First-principles data

1. CBr₃F in Pnma, No. 62, at 4.5 GPa: rVV10 calculated smallest direct gap 2.934 eV
2. LuHI2 in P63/mmc, +1.6% uniaxial strain along [11-20]: ωB97X calculated smallest direct gap 8.543 eV
3. BaCaCdSb2 in Cmc21, +1% uniaxial strain along [100]: hybrid DFT (HSE06) calculated smallest direct gap 0.995 eV, energy relative to the unstrained cell 0.673 meV/atom, uniaxial stress, positive in tension 0.658 GPa
4. chalcopyrite CuAlS₂ in I4̄2d, No. 122, +6.75% shear deformation between [100] and [001]: rVV10 calculated smallest direct gap 1.627 eV; vs expt.: unstrained CuAlS2 (chalcopyrite, I-42d): band gap 3.5 eV (direct)
5. C₇BrF₄N in Pna2₁, No. 33, at 2 GPa: DFT-LDA calculated smallest direct gap 2.782 eV
6. Ba₅Bi₂OS in P4/mmm, No. 123: M06-SX calculated smallest direct gap 0.929 eV
7. C₁₀H₄Cl₂N₄Se₄ in P2₁/c, No. 14: HSE06+D3 calculated smallest direct gap 2.225 eV
8. Ag₂GaAsSe₄ in I4̄, No. 82: PBE0-1/3 calculated smallest direct gap 2.828 eV, median energy of the optical transitions 5.296 eV
9. Ba₂AgCuTe₂F₂ in P4̄m2, No. 115: hybrid DFT (HSE06) calculated smallest direct gap 2.426 eV, hole mass (harmonic mean over directions) 0.531 m_e
10. Zn3SnHg2S6 in P1: hybrid DFT (HSE06) calculated smallest direct gap 1.984 eV, shear modulus (Hill average) 12.15 GPa, Young's modulus (Hill average) 34.10 GPa, Poisson's ratio (Hill average) 0.404, longitudinal speed of sound in a polycrystal 3.771 km/s, transverse speed of sound in a polycrystal 1.514 km/s
11. Sn₂SeSO₁₀ in C2, No. 5, at 1.5 GPa: PBEsol+D3 calculated smallest direct gap 2.552 eV
12. P₂TeO₈ in C2/m, No. 12: HSE06+D3 calculated smallest direct gap 3.529 eV